formula	system	functional	remark	core-level Cl 2p3/2 binding-energy shift (relative to Cl bonded to Si in gaseous SiMe3Cl) [eV]
bare α-Al2O3(1-102)	Cl atom (bonded to Si, and to Al of the surface) of intact adsorbed SiMe3Cl, coverage 0.82 per nm²	PBEsol ΔSCF on r2SCAN+rVV10 geometries	not checked against measurements; at best metastable, as a reacted form is lower	0.16